Formula; Space group; Case; Functional; Remark; Workfunction ϕ [eV]
ScAl; Pm-3m; free-standing 0.76 nm diameter [100] nanowire, 8 atoms per repeat, as Al4Sc4; RPBE on rescaled r²SCAN geometries; this method missed its lab check on elements' work functions; 3.55
Co; P63/mmc; free-standing 2.98 nm thick (10-10) film, 28 atomic layers, both faces Co-terminated and cut 0.71 Å above the next layer; RPBE on rescaled PBEsol geometries; this method missed its lab check on elements' work functions; 4.51